Calculated properties

Q: What does r²SCAN give for crystalline germanium (Fd-3m) doped to 1.4×10²¹ cm⁻³ with substitutional cadmium (3.12 atomic percent) (periodically repeated neutral dopants, lattice constants fixed at the undoped r2SCAN values, no SOC, L-point conduction band edge) (remark: not checked against measurements)?
A: The energy of the conduction valley at Γ relative to the band edge (undoped host) is -0.062 eV, the change on doping in the energy of the conduction valley at Γ relative to the band edge is 0.015 eV, the energy of the conduction valley at 0.81 of the way from Γ to X relative to the band edge (undoped host) is 0.346 eV and the change on doping in the energy of the conduction valley at 0.81 of the way from Γ to X relative to the band edge is 0.004 eV.

Task: estimate the PBEsol result for the band of the O-H stretch of hydrogen-bonded OH bonded to two Hf (the 2nd highest in wavenumber of 3 such; one mode per cell) at the reacting site after the step O-H* + TaCl5 → O-TaCl4* + HCl on hydroxylated monoclinic HfO2(-111), with 2.3 terminal OH and 2.3 bridging OH per nm² (1.3 nm² cell) (remark: not checked against measurements; the product may have lower forms).
Answer: infrared intensity (per cell, field normal to the surface) 17 km/mol

Task: estimate the r2SCAN+rVV10 result for the reaction Si-H + NH3 → Si-NH2 + H2 of one molecule with one Si-H bond in SiN:H (Si-rich, amorphous, H content 13 at.%, model Si52N56H16) (typical Si–H bond of 1.49 Å, attacked Si: 1 H, 2 N, 1 Si, leaving H: 1 Si) (remark: the glass is a bond-switching model; a higher saddle may lie on the way).
Answer: zero-point correction to the transition-state energy (relative to the free gas and the empty glass) 0.04 eV

Q: What does HISS give for extra O atom at an interstitial site near the amorphous Al2O3/amorphous InGaZnO4 interface (interface 2, depth 6.0 Å (a-InGaZnO4), coordinated by 2 O at charge +2 and by 1 Ga, 3 In, 1 Zn at charge -2) (remark: one site in one model; includes a wider rearrangement of the stack; the defect moves or rebonds away from this site; not converged with the cell's size; the same calculation in HSE06 missed its lab check)?
A: The effective correlation energy U (charge +1) is -0.46 eV and the effective correlation energy U (charge -1) is -1.25 eV.

Q: What does r2SCAN+rVV10 give for a rearranged form of hydroxylated hexagonal La2O3(0001), with OH, after replacing 10.0 OH per nm² by Br (1.20 nm² cell) (remark: a rebuilt layer, which a real surface needn't reach; from a provisional projection)?
A: The mean Br-La ICOHP (added Br bonded to 3 La) is -1.91 eV and the mean Br-La bond order ICOBI (added Br bonded to 3 La) is 0.32.

Q: What does HISS give for vacant N site near the boundary between Al2O3 and Al0.25Ga0.75N(0001) (6.1 Å into the Al0.25Ga0.75N from interface 2, the N face, (000-1), of Al0.25Ga0.75N against Al2O3, total charge +1, reaction: the N vacancy + H2 → 2 H on its cations) (remark: one path at one site in one model; the H2 is bound to the site; more than one step, with one saddle converged; not checked against measurements)?
A: The reverse barrier is 2.06 eV.

Q: What does r²SCAN give for an O atom (bonded to 4 In; 3.34 Å from the defect) at an O vacancy (charge 0; the missing O was bonded to 4 In; nearest metals In at 1.7 Å, In at 2.0 Å, In at 2.5 Å, In at 2.9 Å and Zn at 3.7 Å) in amorphous In-Ga-Zn oxide (In:Ga:Zn = 10:1:1) (remark: not checked against measurements; a learned potential made the glass; with the core hole its sign may differ)?
A: The initial-state O 1s binding-energy shift (relative to its element's mean in the defect-free film) is -0.16 eV and the initial-state O 1s binding-energy shift (relative to the same atom without the defect) is -0.10 eV.

Q: What does r²SCAN give for Ta at the Σ3 (112)[1-10] symmetric tilt grain boundary in fcc Rh (substituting for Rh, 1.41 solute atoms per nm²) (remark: the solute's site lies off the boundary plane)?
A: The shortest Ta-Rh distance is 2.66 Å, the Bader charge of the Ta solute is 1.62 e and the expansion normal to the boundary, relative to the clean one is 0.02 Å.

Task: estimate the transition-state theory with Eckart tunneling on ωB97M-V//ωB97X-D3(BJ) result for gas-phase ligand exchange between RuOF4 and TiCl4 to form RuOClF3 and TiCl3F (remark: not checked against measurements).
Answer: log10 of the reaction probability per collision (100 °C, high-pressure limit) -6.7, log10 of the reaction probability per collision (200 °C, high-pressure limit) -6.3, log10 of the reaction probability per collision (300 °C, high-pressure limit) -6.1 and log10 of the reaction probability per collision (400 °C, high-pressure limit) -5.9

Q: What does rev-vdW-DF2 give for dissociation of adsorbed Si2Cl6 into adsorbed SiCl2SiCl3 and adsorbed Cl on Ni-terminated δ-Ni2Si(100), axes ordered b < a < c, at a PF3 precoverage of 1.9 nm⁻² (surface cell area 1.05 nm²) (remark: this method missed its lab check on clean surfaces' barriers; the clean surface's value is doubtful)?
A: The energy of the transition state less that on the clean surface, both relative to the gas is 0.03 eV.

Task: estimate the r²SCAN result for a Zn atom (bonded to 4 O; 3.81 Å from the defect) at interstitial H (charge -1; as H on metal; nearest metals Zn at 1.6 Å, Zn at 1.7 Å, In at 3.1 Å, In at 3.4 Å and Zn at 3.4 Å) in a-InGaZnO (In:Ga:Zn = 5:1:6) (remark: such values missed their lab check; a learned potential made the glass; usually not the lowest form at this charge; includes a lasting rearrangement of the glass).
Answer: quadrupole coupling C_Q of ⁶⁷Zn -27.2 MHz and field-gradient asymmetry η 0.58

Task: estimate the RPBE result for Ag substituting for Al at the Σ5 (310)[001] symmetric tilt grain boundary in CsCl-type RhAl (one solute atom per 0.84 nm²) (remark: not checked against measurements).
Answer: segregation energy from a substitutional site in bulk RhAl (negative if bound) (most stable site) -0.55 eV

Task: estimate the optB88-vdW//rev-vdW-DF2 result for the reaction Zr(CH3CH(CH2)CH3)Cp2Cl* + H* → ZrCp2Cl* + CH3CH(CH3)CH3* on Al-terminated D023-ZrAl3(110) (remark: the same calculation in rev-vdW-DF2 missed its lab check; the saddle is only one stage's, and another may be higher; DFT didn't follow the whole path).
Answer: activation barrier from the separately adsorbed reactants 1.38 eV

Task: estimate the r2SCAN+rVV10 result for the etch step (*Si)SiCl3 + *Ge-Cl → *Si-*Ge + SiCl4(g), where the two that stay were already bonded before the step (SiCl4 leaving, with a neighbour's Cl; once the site has reacted with 2 HCl) on chlorine-passivated Si0.5Ge0.5(100)-2×1 surface with a single Cl bonded to every dimer atom (at the Si initially coordinated to three Cl (2.04, 2.04, 2.04 Å) and one Si (2.38 Å), cleavage of its 2.38 Å bond, 1.22 nm² surface cell) (remark: includes the strain of a crowded layer; may include the relief of strain in an etched pit; one random arrangement of the alloy).
Answer: zero-point correction to the reaction energy (to the separated products) -0.04 eV

Q: What does PBE0-D3(BJ) on r2SCAN+rVV10 geometries give for the reaction Si-O + H2S → Si-SH + H-O of one molecule with one Si-O bond in amorphous silicon oxycarbide with 9% C and no H (modelled as Si42C10O64) (mean over 3 typical bonds) (remark: the same calculation in r2SCAN+rVV10 missed its lab check on reaction energies; the glass is a bond-switching model)?
A: The reaction energy (from the free gas and the empty glass, negative if favourable) is 1.29 eV.

Task: estimate the HISS result for a Ga dangling bond with three N back-bonds and added NH2 near the SiO2 interface on the polar faces of GaN (depth 0.7 Å in the GaN, Ga-polar (0001) face against SiO2, interface 1) (remark: one site in one model; a metastable level in HSE06; a lower structure may be missing; the passivant also bonds to other atoms; its depth differs with its charge; the same calculation in HSE06 missed its lab check).
Answer: transition level above valence band of GaN (+2/+1) 1.32 eV and transition level above valence band of GaN (+1/0) 0.85 eV